DFT results

[PET-OMat-S (machine-learned potential)] Au2P3 (space group C2/m), uniaxially strained by +4.5% along [001]: energy relative to the unstrained cell = 7.271 meV/atom, uniaxial stress, positive in tension = 2.609 GPa